| Crystal | Case | Functional | Remark | Shortest N_ads–Al_surf bond distance [Å] | Largest Si-N bond length change upon adsorption [Å] | Largest C-N bond length change upon adsorption [Å] | Largest Si-C bond length change upon adsorption [Å] |
|---|---|---|---|---|---|---|---|
| SiMe3(NMe2) adsorbed on fluorinated α-Al2O3(1-102), with 8.2 terminal F and 8.2 bridging F per nm² | non-dissociative adsorption, θ = 0.82 nm⁻² | r²SCAN+rVV10 | the surface is metastable, as it has a lower form; a bond of the surface opens | 1.89 | 0.151 | 0.064 | -0.020 |